Computed values

Crystal	Symmetry	Case	Functional	Electronic density of states near the Fermi level (within about 0.2 eV) [states/eV per atom]
C2N2Nb3Zr(11-20) surface	P3m1	7.7 Å film	DFT-PBEsol	0.607